Benchmark for diamond-cubic Ge (Fd-3m)

### TO phonon
| source | value | notes |
|---|---|---|
| r2SCAN+D3 | 301 cm⁻¹ | calculated |
| r2SCAN+rVV10 | 299 cm⁻¹ | calculated |
| PET-MAD, harmonic, on a structure that the potential relaxed and DFT didn't | 286 cm⁻¹ | calculated |
| PBE+D3 | 285 cm⁻¹ | calculated |
| HSE06+D3 | 313 cm⁻¹ | calculated |
| PBE | 272 cm⁻¹ | calculated |
| vdW-DF-cx | 286 cm⁻¹ | calculated |
| HSE06 | 303 cm⁻¹ | calculated |
| revPBE+D3 | 292 cm⁻¹ | calculated |
| PBE0 | 305 cm⁻¹ | calculated |
| optB86b-vdW | 280 cm⁻¹ | calculated |
| PBEsol | 285 cm⁻¹ | calculated |
| LDA | 291 cm⁻¹ | calculated |
| r2SCAN | 297 cm⁻¹ | calculated |
| measured | 300 cm⁻¹ | diamond, degenerate with LO |

### Grüneisen parameter at 300 K
| source | value | notes |
|---|---|---|
| PBE | 0.814 | calculated |
| LDA | 0.703 | calculated |
| PBEsol | 0.756 | calculated |
| r2SCAN | 0.801 | calculated |
| PET-OMAD-S (machine-learned potential) | 0.611 | calculated |
| measured | 0.72 | at normal volume (V/V0 = 1) |
| measured | 0.76 | high-temperature value, thermal expansion |
| measured | 0.7 | single crystal, from expansion and compressibility |
| measured | 0.8 | 298 K |

### C44
| source | value | notes |
|---|---|---|
| HSE06 | 68.8 GPa | calculated |
| PET-OMAD-S (machine-learned potential) | 48.73 GPa | calculated |
| PET-MAD-S 1.6 (machine-learned potential) | 43.99 GPa | calculated |
| GFN1-xTB (tight binding) | 38.89 GPa | calculated |
| optB86b-vdW | 51.06 GPa | calculated |
| r2SCAN+rVV10 | 67.69 GPa | calculated |
| revTPSS | 60.5 GPa | calculated |
| LAK | 63.68 GPa | calculated |
| r2SCAN | 67.13 GPa | calculated |
| LDA | 66.33 GPa | calculated |
| PBE | 53.19 GPa | calculated |
| PBE0 | 69.7 GPa | calculated |
| WC | 56.06 GPa | calculated |
| r2SCAN+D3 | 68.7 GPa | calculated |
| measured | 67.1 GPa | single crystal, 298 K |
| measured | 66.66 GPa | single crystal, 298 K |
| measured | 67 GPa | cubic, single crystal, 298 K, adiabatic |
| measured | 68 GPa | diamond, 300 K |